Simulation summary

Formula  Space group  Case  Functional  Remark  Result  experiment
GaIn$_4$P$_2$As$_3$  Imm2  +1% biaxial strain in the (001) plane  r²SCAN  without LO-TO splitting  highest-frequency Γ mode without LO–TO splitting 323 1/cm  -
InGeS$_3$  P$\bar{3}$1m  -  r2SCAN+D3(BJ)  -  m$_e$* 0.23 m0  -
Mg$_3$Cd$_3$Se$_2$Te$_4$  P3m1  +1% biaxial strain in the (0001) plane  r²SCAN  -  unit-cell parameter a 4.537 angstrom; cell parameter along the c axis 21.79 angstrom; mass per unit volume 4.611 g cm⁻³; mean nearest-neighbour distance 2.725 angstrom; shortest center-to-vertex distance in the Te coordination polyhedron 2.786 angstrom; distance from Te to its farthest first-shell neighbor 2.846 angstrom  -
LaYO3  P-6m2  -  vdW-DF3-opt2  -  volume 20.5 Å³/atom  -
tin sesquioxide  C2/m  +2% biaxial strain in the (001) plane  M08-HX  -  calculated lowest direct band-gap energy E$_{dir}$ 5.439 eV  -
Cd2In3GaO8  R-3m  -  PET-OMAD-S (machine-learned potential)  -  B$_0$ 142 GPa  -
SrGa$_2$Si$_2$  P$\bar{3}$m1  -  r2SCAN+rVV10  -  ΔH$_f$ -0.28 eV atom⁻¹  -
In$_4$AsPSb$_2$  Cm  +1.2% shear strain between [010] and [100]  PBEsol  -  minimum optical phonon frequency ω$_{min}$ at the Γ point (imaginary modes negative) 32.78 1/cm  -
Ba$_3$Hf$_2$ZrO$_9$  Cmmm  -  PBEsol  without LO-TO splitting  highest-frequency Γ mode without LO–TO splitting 762 1/cm  -
RhCu$_2$Al$_2$  P3m1  -  r²SCAN  -  density of states N(E) averaged over approximately E$_F$ ± 0.2 eV 0.410 states/eV per atom  -
CaLaNi  Cmcm  -  PBEsol  -  density of states N(E) averaged over approximately E$_F$ ± 0.2 eV 0.884 states/eV per atom; polycrystalline shear modulus in the Voigt-Reuss-Hill approximation 12.03 GPa; isotropic Young's modulus in the Voigt–Reuss–Hill (VRH) scheme 32.26 GPa; Poisson's ratio ν$_H$ in the Hill approximation 0.341; speed of sound (longitudinal, polycrystalline) 3.255 km/s; S-wave velocity of the polycrystalline material 1.599 km/s  -
BiIn$_2$SbTe$_6$  Cm  -  rVV10  -  ΔH$_f$ -0.20 eV atom⁻¹  -
Ag$_2$B$_2$SeTe$_3$  C2  -  r²SCAN  -  minimum optical phonon frequency ω$_{min}$ at the Γ point (imaginary modes negative) 28.94 1/cm  -
GdTeCl  P4/nmm  -  SevenNet-l3i5 (machine-learned potential)  -  minimum optical phonon frequency ω$_{min}$ at the Γ point (imaginary modes negative) 40.46 1/cm  -
stannite silver zinc tin sulfide  -  +0.5% biaxial strain in the (001) plane  HSE06  -  unit-cell parameter a 5.542 angstrom; cell parameter along the c axis 12.15 angstrom; mass per unit volume 4.700 g cm⁻³; mean nearest-neighbour distance 2.430 angstrom; shortest center-to-vertex distance in the Ag coordination polyhedron 2.565 angstrom; distance from Ag to its farthest first-shell neighbor 2.565 angstrom  unstrained Ag2ZnSnS4 (pirquitasite, I-4): density 4.822 g/cm³ (calculated from X-ray cell, X-ray diffraction); unstrained Ag2ZnSnS4 (pirquitasite, stannite type, I-42m): a = 5.786, c = 10.829 Å
In$_7$P$_2$As$_3$Sb$_2$  R3m  -2.25% uniaxial strain along [1-100]  PET-OMat-S (machine-learned potential)  -  minimum optical phonon frequency ω$_{min}$ at the Γ point (imaginary modes negative) 21.76 1/cm  -